[PBEsol+DMFT] Fe5AlSi4 in P4/mmm, (1 0 1)-oriented surface, t_film = 5.4 Å: largest persistent d-electron local moment in the paramagnet = 1.923 μ_B, max. d-shell μ_inst = 2.348 μ_B
[PBEsol+DMFT] CsCo2S2 in I4/mmm, (1 0 1)-oriented surface, t_film = 7.1 Å: largest persistent d-electron local moment in the paramagnet = 1.616 μ_B, max. d-shell μ_inst = 1.897 μ_B
[PBEsol+DMFT] Fe2Si in P-3m1, Sb substituting for Si, Sb doping level: 16.7%: largest persistent d-electron local moment in the paramagnet = 2.323 μ_B, max. d-shell μ_inst = 2.583 μ_B
[PBEsol+DMFT] BaTi4O6 in P4/mmm, neutral O monovacancy (4-fold site), 33-atom supercell: largest persistent d-electron local moment in the paramagnet = 0.316 μ_B, max. d-shell μ_inst = 1.519 μ_B